interface between iron (110) and vanadium nitride (110) by r2SCAN+rVV10 -> ideal work of separation (W_sep) 4.10 J/m^2, work of adhesion (limited to the metal's work of cohesion) 4.10 J/m^2, θc 63.7 degrees, interfacial separation 1.75 Å
ThNi4Al in Cmmm by r²SCAN -> shear elastic modulus 64 GPa, Young modulus 170 GPa
strontium sulfide (100) (Fm-3m) grown on magnesium oxide (100) (Fm-3m) by r2SCAN+rVV10 -> separation work 0.404 J/m^2, closest atomic contact across the interface 2.92 Å, interfacial dipole energy -0.385 eV
Fe2Co6H in Fm-3m, no. 225 by r²SCAN -> calculated band gap 0.0 eV
aluminum nitride (10-10) (P6_3mc) grown on manganese(II) fluoride (100) (P4_2/mnm) by r2SCAN+rVV10 -> separation work 1.70 J/m^2, closest atomic contact across the interface 1.76 Å, interfacial dipole energy -0.353 eV
interface between chromium (110) and thorium dioxide (110) by r2SCAN+rVV10 -> interfacial separation 1.91 Å
AuZn (100) (Pm-3m) grown on magnesium oxide (100) (Fm-3m) by r2SCAN+rVV10 -> closest atomic contact across the interface 2.13 Å, interfacial dipole energy 1.73 eV
zinc telluride (100) (F-43m) grown on silicon (100) (Fd-3m) by r2SCAN+rVV10 -> closest atomic contact across the interface 2.32 Å, interfacial dipole energy -0.671 eV
double-layer PbSb2Te4 by r2SCAN+rVV10 -> perpendicular interlayer spring constant per unit area (k⊥) 30.5 GPa/nm, shear-mode force constant per unit area 17.5 GPa/nm, z_min(upper-layer nuclei) − z_max(lower-layer nuclei) 2.94 Å
double-layer HfNCl by r2SCAN+rVV10 -> interfacial work of separation 0.248 J/m^2, shear-mode force constant per unit area 11.3 GPa/nm, z_min(upper-layer nuclei) − z_max(lower-layer nuclei) 3.02 Å
film of tin dioxide (110) (P4_2/mnm) on barium selenide (100) (Fm-3m) by r2SCAN+rVV10 with HSE06 band edges -> ΔEv (SnO2 relative to BaSe) -2.82 eV, ΔEc (SnO2 relative to BaSe) -2.63 eV
film of zinc telluride (110) (F-43m) on lanthanum aluminate (11-20) (R-3c) by r2SCAN+rVV10 with HSE06 band edges -> ΔEv (ZnTe relative to LaAlO3) 3.06 eV, ΔEc (ZnTe relative to LaAlO3) -0.147 eV
Pnma CaTiO3(100) on Immm CsS(101) by r2SCAN+rVV10 -> separation work 0.681 J/m^2, closest atomic contact across the interface 2.91 Å, interfacial dipole energy 3.14 eV
film of sodium fluoride (100) (Fm-3m) on sodium chloride (100) (Fm-3m) by r2SCAN+rVV10 with HSE06 band edges -> ΔEv (NaF relative to NaCl) -1.08 eV, ΔEc (NaF relative to NaCl) 1.07 eV
CoRu7 in P-6m2, no. 187 by r²SCAN -> shear elastic modulus 175 GPa, Young modulus 442 GPa
SrGd2O4 (001) (Pnma) contacted by LaZn (100) (Pm-3m) by r2SCAN+rVV10 with HSE06 band edges (remark: this method failed a lab check: a barrier's change between two metals on one substrate; 4f levels left out) -> ΦBn 0.972 eV, ΦBp 4.12 eV
barium titanate (100) (P4mm) contacted by YPd3 (100) (Pm-3m) by r2SCAN+rVV10 with HSE06 band edges (remark: this method failed a lab check: a barrier's change between two metals on one substrate) -> ΦBn 0.112 eV, ΦBp 3.17 eV
2D heterostructure In2Se3-oct/bismuth oxyiodide by r2SCAN+rVV10 with HSE06 band edges -> ΔEc (In2Se3-oct relative to BiOI) -0.580 eV
film of barium fluoride (111) (Fm-3m) on xenon (111) (Fm-3m), coincidence cell 3 by r2SCAN+rVV10 with HSE06 band edges -> ΔEv (BaF2 relative to Xe) -1.00 eV, ΔEc (BaF2 relative to Xe) 0.865 eV
F-43m ZnSe(110) on Cm AlGa3N4(010) [wurtzite (11-20)] by r2SCAN+rVV10 with HSE06 band edges -> ΔEv (ZnSe relative to AlGa3N4) 0.733 eV, ΔEc (ZnSe relative to AlGa3N4) -0.658 eV
film of barium oxide (100) (Fm-3m) on Rb2CaH4 (001) (I4/mmm) by r2SCAN+rVV10 with HSE06 band edges -> ΔEv (BaO relative to Rb2CaH4) 0.536 eV, ΔEc (BaO relative to Rb2CaH4) -0.664 eV
ruthenium dioxide (110)/ML indium monoselenide by r2SCAN+rVV10 with HSE06 band edges (remark: this method failed a lab check: a barrier's change between two contacts, against spectra) -> ΦBn 1.14 eV, ΦBp 1.27 eV
Pnnm FeAs2(101) on Pbam PbZrO3(001) by r2SCAN+rVV10 -> separation work 1.17 J/m^2, closest atomic contact across the interface 1.93 Å, interfacial dipole energy 1.39 eV
P-3m1 ZrTe2(0001) on P63/mmc BN(0001) by r2SCAN+rVV10 -> closest atomic contact across the interface 3.64 Å, interfacial dipole energy 0.235 eV
strontium chloride (111) (Fm-3m) grown on YCuS2 (100) (Pnma) by r2SCAN+rVV10 -> separation work 0.647 J/m^2, closest atomic contact across the interface 2.60 Å, interfacial dipole energy -0.449 eV
2D heterostructure In2Se3-oct/mercuric iodide by r2SCAN+rVV10 with HSE06 band edges (remark: this method failed a lab check: barrier for holes) -> ΔEv (HgI2 relative to In2Se3-oct) 0.401 eV
potassium bromide (100) (Fm-3m) contacted by lanthanum bismuthide (100) (Fm-3m) by r2SCAN+rVV10 with HSE06 band edges (remark: this method failed a lab check: a barrier's change between two metals on one substrate) -> ΦBn 1.10 eV, ΦBp 4.41 eV
lithium iodide (100) (Fm-3m) contacted by platinum (100) (Fm-3m) by r2SCAN+rVV10 with HSE06 band edges (remark: this method failed a lab check: a barrier's change between two metals on one substrate) -> ΦBn 2.70 eV, ΦBp 2.26 eV
sodium sulfide (111) (Fm-3m) grown on sodium selenide (111) (Fm-3m) by r2SCAN+rVV10 -> separation work 0.693 J/m^2, closest atomic contact across the interface 2.78 Å, interfacial dipole energy -0.0707 eV
zinc telluride (110) (F-43m) grown on arsenic triselenide (010) (P2_1/c) by r2SCAN+rVV10 -> separation work 0.275 J/m^2, closest atomic contact across the interface 2.78 Å, interfacial dipole energy 0.381 eV
film of magnesium silicon nitride (010) (Pna2_1) on boron nitride (100) (F-43m), coincidence cell 2 by r2SCAN+rVV10 with HSE06 band edges -> ΔEv (MgSiN2 relative to BN) -0.898 eV, ΔEc (MgSiN2 relative to BN) -1.10 eV
Ge0.875Sn0.125/Si0.75Ge0.21875Sn0.03125 on Ge0.9Sn0.1(110) by HSE06 with spin–orbit coupling -> ΔEc (Si0.75Ge0.21875Sn0.03125 relative to Ge0.875Sn0.125) -0.0738 eV, ΔEv (Ge0.875Sn0.125 relative to Si0.75Ge0.21875Sn0.03125) 0.456 eV, calculated band gap Eg of Ge0.875Sn0.125 0.295 eV, calculated band gap Eg of Si0.75Ge0.21875Sn0.03125 0.677 eV